Computed values

rev-vdW-DF2 gives solid Nb2Sr(dmae)2(C2H6O)2(OEt)10 (C2H6O has SMILES CCO) (molecular crystal, space group Pbcn, 4 formula units per primitive cell, an ordered model of a disordered crystal) an average Nb–O bond length of 1.989 Å, an average Sr–O bond length of 2.589 Å, an average Sr–N bond length of 2.818 Å, a mean bridged Nb-Sr distance of 3.777 Å, an intermolecular d_min(H···H) of 2.15 Å and a smallest intermolecular C–H separation of 2.81 Å.